bare (100)-oriented copper surface, ordered monolayer of the amine C6H7N (R-NH2 → RNH2*, R = phenyl), 3.94 molecules per nm², 2 per cell
functional: optB88-vdW on rev-vdW-DF2 geometries
remark: not checked against measurements; not every molecule is bonded to the surface
SAM formation energy per molecule vs the unfunctionalized surface and gas-phase precursor (negative if exothermic): -1.08 eV

gaseous Si(O)Me2, name: dimethyloxosilicon
functional: binary-encounter-Bethe (BEB) theory on G0W0 levels//ωB97X-D3(BJ)
remark: not checked against measurements
total electron impact ionisation cross-section at 12 eV: 0.273 Å²
total electron impact ionisation cross-section at 15 eV: 1.19 Å²
total electron impact ionisation cross-section at 20 eV: 3.72 Å²
total electron impact ionisation cross-section at 30 eV: 7.34 Å²
total electron impact ionisation cross-section at 50 eV: 10.3 Å²
total electron impact ionisation cross-section at 70 eV: 11.0 Å²

wurtzite AlN (space group P63mc), Ca on Al's site next to Li on Al's site, charge -2, spin 1/2, about Cs symmetry, nucleus: N with 3 Al at 1.82 to 1.83 Å and 1 Li at 1.98 Å, 3.07 Å from the atom with the most spin, mean of 2 alike
functional: PBEsol on HSE06 geometries
¹⁴N Fermi contact hyperfine constant: 2.89 MHz
¹⁴N anisotropic hyperfine constant b (A∥ = a + 2b): 2.84 MHz
¹⁴N NQCC: -0.31 MHz
N↑ − N↓ in the atom's Voronoi cell: 0.057 electrons

rutile SnO2 (space group P42/mnm), Hg on Sn's site, net spin 1 μB at charge -1 and 0 μB at charge -2
functional: DFT (r2SCAN)
remark: from an extrapolated curve; such barriers missed their lab check, and real ones can be far lower
classical hole-capture energy barrier from the crossing of the configuration-coordinate curves, initial charge -2: 0.38 eV

aqueous SiF₃-NHCH₃ + HF reaction (Si–N cleavage, SiCN cluster model), 3 further explicit waters, etchant at 1 mol/L, associative path
functional: ωB97M-V/C-PCM//B3LYP-D4
remark: this method missed its lab check
Gibbs free energy of the reactant complex relative to the separated reactants at 25 °C: 28.3 kJ/mol
ΔG(separated reactants → TS1) for Si-F formation with 2 H transfers at 25 °C: 35.6 kJ/mol
relative free energy ΔG of the adduct IM1 at 25 °C (separated reactants taken as zero): 12.4 kJ/mol
ΔG(separated reactants → adduct Int2) at 25 °C: -62.2 kJ/mol
TS3 free energy referenced to the free reactants (Si-O bond making, 25 °C): -49.1 kJ/mol
G_rel of the 3rd intermediate (adduct, T = 25 °C, zero at isolated reactants): -81.3 kJ/mol

hexagonal gallium nitride, indium–beryllium defect pair (InGa–BeGa), charge 0, spin 1/2, about C1 symmetry
functional: DD-PBE0 on HSE06 geometries
total beryllium spin population: 0.01 electrons
total gallium spin population: -0.01 electrons
total indium spin population: 0.00 electrons
total nitrogen spin population: 1.01 electrons

initial complex of TaH₃(CH₃O)₂ with BH₃ on the gas-phase ligand-exchange pathway to TaH₄(CH₃O) + BH₂OCH₃, singlet
functional: ωB97X-D3(BJ)
separation of the boron and oxygen atoms between which the reaction forms a bond: 3.23 angstrom
MBO of the B–O bond that forms in the reaction: 0.00

hexagonal V₂AlC (vanadium aluminum carbide) (space group P6₃/mmc), lithium-for-aluminum substitution (Li_Al)
functional: optB86b-vdW on r2SCAN geometries
remark: not checked against measurements
solution energy of Li relative to bulk Li and bulk Al: 1.31 eV

amorphous Ga-Zn oxide (Ga:Zn = 1:1), Zn atom (bonded to 4 O; 3.35 Å from the defect) at interstitial H (charge -1; as a hydroxyl; nearest metals Ga at 2.5 Å, Ga at 2.6 Å, Zn at 2.6 Å, Zn at 2.9 Å and Zn at 3.4 Å)
functional: DFT (r2SCAN)
remark: not checked against measurements; a learned potential made the glass; metals trap two of the electrons; includes a lasting rearrangement of the glass; without the cell's charged background, about 0.2 eV higher per unit of positive charge; with the core hole its sign may differ
Zn 1s BE shift (initial state only) vs. mean Zn BE of the defect-free film: -0.20 eV
defect-induced initial-state shift in the Zn 1s binding energy of the same atom: 0.02 eV

Si₄O₅N₂ film on the Si(001) substrate, O atom (bonded to 1 B at 1.37 Å and 1 Si at 1.66 Å with an angle of 144°; bonded to the added B; 5.4 Å into the amorphous Si4O5N2 from the interface) at a Si dangling bond (backed by two N and one O) with B in place of the Si (charge 0; 4.0 Å into the amorphous Si4O5N2 from the interface) in a stack
functional: r2SCAN ΔSCF on HSE06 geometries
remark: atoms' shifts narrowly missed their lab check; one small model of the interface
oxygen 1s binding energy minus its average over the interior of the amorphous Si₄O₅N₂ lacking the defect: 0.34 eV

H/Si₀.₅Ge₀.₅(100)-(2×1) (1 H per dimer atom) + HCl (1.6 nm⁻²), recoil ejection of H from the surface, kick along the outward normal to the H atom, which has 1 H-Ge bond to the surface and lies 0.49 Å below the highest atom, 1.22 nm² cell at 0 K, one trajectory after a recoil of 3.315 eV
functional: r2SCAN molecular dynamics
F_restoring on H at t = 2.26 fs: 2.70 eV/Å
F_restoring on H at t = 5.29 fs: 2.19 eV/Å
F_restoring on H at t = 9.86 fs: 0.68 eV/Å
F_restoring on H at t = 16.39 fs: 0.27 eV/Å

first transition state in the aqueous oxidation of the Si-Si bond of SiH2-SiH2 in the ring SiH2(SiH2)4 (a cluster model of amorphous silicon) by peracetic acid, 3 further explicit waters, etchant at 1 mol/L, multistep oxidation; at this point: Si-O forms and 3 H transfers
functional: ωB97M-V/SMD//B3LYP-D4
Wiberg bond order (WBO) of the silicon–silicon bond to the leaving group: 0.94
central Si atomic charge (IAO): 0.45 e
net atomic charge of the leaving Si from IAO population analysis: 0.16 e
Wiberg bond index of the forming Si–O bond: 0.29

Mg_4/m-HfO₂(1̄11) with 2.3 terminal OH/nm² and 2.3 bridging OH/nm², lowest heaped or upright form
functional: r2SCAN+rVV10
remark: may include a change of the surface itself
r_min(Mg-Mg) within the cluster: 2.85 angstrom
nearest-neighbour distance to surface O: 1.96 angstrom
net Hirshfeld spin moment of the cluster: 0.0 μ_B
adhesion energy from a single-point free-cluster reference at the supported geometry (positive if bound): 4.04 eV

SiH₂Cl₂* → SiH₂Cl* + Cl* on Br-precovered, Si-terminated TaSi₂(101̄2) (7.9 Br/nm²), 1.53 nm² cell
functional: optB88-vdW//rev-vdW-DF2
remark: the same calculation in rev-vdW-DF2 missed its lab check on clean surfaces' barriers; the surface itself rearranges; an adsorbed state may be short-lived; it may split as it lands; the layer has a lower arrangement that the search missed; the layer rearranges into a higher form than its reference, and a lower one may exist; may include a further rebuilding of the surface; only an estimate, as no saddle converged
E_TS − E_IS, with the adsorbed reactant as initial state: 2.61 eV

4H-SiC:In (P63mc, 0.781% of C sites, [In] = 3.8×10²⁰ cm⁻³), periodic array of neutral dopants, site beside 4 Si (hexagonal), at the undoped r2SCAN lattice, site symmetry 3m, no spin-orbit coupling
functional: TASK on r2SCAN geometries
remark: not checked against measurements; another form is close in energy, and other methods may prefer it
v/v_0 of the valence band, unfolded, at the energy one hole per dopant would reach: 0.97
retained unfolding weight (valence band, at the level for 1 hole per dopant): 84 %
In orbital weight in the valence band at E_F for one hole per dopant: 0.2 %
replaced-atom fraction of the undoped host valence band at the level that one hole per dopant would reach: 0.6 %

am-In₂O₃, O atom (bonded to 4 In; 2.85 Å from the defect) at interstitial H (charge -1; as H on metal; nearest metals In at 2.1 Å, In at 2.2 Å, In at 2.4 Å, In at 2.5 Å and In at 3.2 Å)
functional: HSE06 on r2SCAN geometries
remark: such values missed their lab check; a learned potential made the glass; usually not the lowest form at this charge; includes a lasting rearrangement of the glass
¹⁷O QCC (C_Q): 1.87 MHz